| Crystal | Symmetry | Method | net magnetization [Bohr magnetons per atom] |
|---|---|---|---|
| W9Au6Si16 | I4/mmm | DFT (r2SCAN) | 0.00 |
| ordered K0.5Li0.5YGeS3 | P21/m | DFT (PBEsol) | 0.00 |
| LaMo6Se4S4 | P1 | DFT (r2SCAN) | 0.00 |
| Ni(BF4)F | P4/n | r²SCAN+U | 0.00 |
| Cs2SrF4 | I4/mmm | revTPSS | 0.00 |
| HgBe7Te8 | Pm | r²SCAN+rVV10 | 0.00 |
| LiMgVO4 | I-4 | PBE0 | 0.00 |
| ZnN4H8Cl2 | C2/m | r²SCAN+rVV10 | 0.00 |